Computed values

According to RPBE on r2SCAN geometries, substitutional molybdenum on an ruthenium site in a-Ru₅₀Zr₅₀ (mean over sites) (remark: the same calculation in r2SCAN missed its lab check; a learned potential made the glass; some hops differ from the host atom's; sites were chosen for an easy hop of the host's atom) has a ΔEa vs Ru self-diffusion, vacancy hop (barrier difference − binding) of 0.25 eV.